Computed values

[TASK] C2Hf2NZr [No. 164], (10-10) face, film thickness 5.6 Å: average DOS within approximately ±0.2 eV of the Fermi level = 0.538 states/eV per atom
[DFT (r2SCAN)] RhSbZn [No. 216], (110) face, film thickness 4.3 Å (remark: doubtful): average DOS within approximately ±0.2 eV of the Fermi level = 0.694 states/eV per atom
[optB88-vdW] Co2Ga3RhZr3, slab cut parallel to the (10-10) plane, around 12 Å in thickness, indices relative to the ordered structure's axes: average DOS within approximately ±0.2 eV of the Fermi level = 0.713 states/eV per atom
[v2-sregTM] PdHg [P213]: average DOS within approximately ±0.2 eV of the Fermi level = 0.416 states/eV per atom
[hybrid DFT (HSE06)] Ag3Pt2 [No. 84]: average DOS within approximately ±0.2 eV of the Fermi level = 0.348 states/eV per atom
[LDA+SOC] AlAuHf [No. 187], (11-20) face, film thickness 6.6 Å: average DOS within approximately ±0.2 eV of the Fermi level = 0.867 states/eV per atom
[DFT-PBEsol] SbSc2Se [No. 187]: average DOS within approximately ±0.2 eV of the Fermi level = 0.480 states/eV per atom, average Fermi velocity = 4.092 10⁵ m/s, modulus of rigidity (Hill average) = 45.45 GPa, modulus of elasticity (Hill average) = 114.0 GPa, c11 = 113.8 GPa, c12 = 43.72 GPa
[hybrid DFT (HSE06)] Li2AuSn2 [I41/amd]: average DOS within approximately ±0.2 eV of the Fermi level = 0.234 states/eV per atom
[HISS] Li8Pb3 [C2/m], (110) surface, 4.0 Å film: average DOS within approximately ±0.2 eV of the Fermi level = 0.140 states/eV per atom
[hybrid DFT (HSE06)] Co3Ni2Si5 [P4/mmm]: average DOS within approximately ±0.2 eV of the Fermi level = 0.363 states/eV per atom
[HSEsol] In2Te, slab cut parallel to the (100) plane, approx. thickness 9 Å, Au instead of the outermost In: average DOS within approximately ±0.2 eV of the Fermi level = 0.464 states/eV per atom
[DFT (r2SCAN)] MoPd2 [No. 166], (0001) face, film thickness 13.4 Å: average DOS within approximately ±0.2 eV of the Fermi level = 1.012 states/eV per atom